First-principles data

formula  space group  functional  result
BaCu2S2  I4/mmm  DFT-r2SCAN  hole mass (in the ab plane) 1.2 m_e; hole mass (along c) 3.9 m_e
monoclinic Cd₃In₂F₈  C2/m, #12  r2SCAN+rVV10  hole mass (at 4° from [10−1]) 1.6 m_e; hole mass (along b) 2.0 m_e; hole mass (at 23° from the normal to the ab plane) 2.9 m_e
monoclinic RbWOBr₄  C2/m, #12  r2SCAN+U+rVV10  hole mass (along a) 1.5 m_e; hole mass (along b) 12 m_e; hole mass (normal to the ab plane) 16 m_e
orthorhombic Rb₂Ce₂S₅  Cmce, #64  r2SCAN+rVV10  hole mass (along c) 1.1 m_e; hole mass (along b) 1.2 m_e
trigonal zinc tantalate  P321, #150  DFT-r2SCAN  hole mass (in the ab plane) 2.8 m_e; hole mass (along c) 2.3 m_e
tetragonal Tl₂MnSiSe₄  I-42m, #121  r2SCAN+rVV10  hole mass (in the ab plane) 1.9 m_e; hole mass (along c) 1.5 m_e
LiLuOSe  P4/nmm  DFT-r2SCAN  hole mass (in the ab plane) 0.50 m_e; hole mass (along c) 2.3 m_e
triclinic C₁₇H₁₂N₂O  P-1, #2  r2SCAN+rVV10  hole mass (at 10° from c) 1.8 m_e; hole mass (at 8° from a) 2.6 m_e
rhombohedral LiBa₃TaO₆  R-3c, #167  DFT-r2SCAN  hole mass (in the ab plane) 6.4 m_e; hole mass (along c) 2.6 m_e
KLiO  Cmce  DFT-r2SCAN  hole mass (along b) 2.5 m_e; hole mass (along c) 2.7 m_e
orthorhombic BaIn₂ThCl₈  Pmmm, #47  r2SCAN+rVV10  hole mass (along b) 0.85 m_e; hole mass (along a) 1.8 m_e; hole mass (along c) 2.5 m_e
orthorhombic Rb₂NaInSb₂  Ibam, #72  r2SCAN+rVV10  hole mass (along a) 0.44 m_e; hole mass (along c) 1.1 m_e; hole mass (along b) 18 m_e
rhombohedral SrNi₂V₂O₈  R-3, #148  r2SCAN+U  hole mass (in the ab plane) 2.4 m_e
monoclinic SbOF₃  P2₁/c, #14  r2SCAN+rVV10  hole mass (along b) 12 m_e; hole mass (at 11° from the normal to the bc plane) 40 m_e
RbLiHgBr4  P21/m  r2SCAN+rVV10  hole mass (along b) 0.46 m_e; hole mass (at 4° from the normal to the bc plane) 5.4 m_e; hole mass (at 4° from c) 27 m_e
orthorhombic TlPd₂F₅  Imma, #74  DFT-r2SCAN  hole mass (along a) 0.45 m_e; hole mass (along c) 11 m_e; hole mass (along b) 24 m_e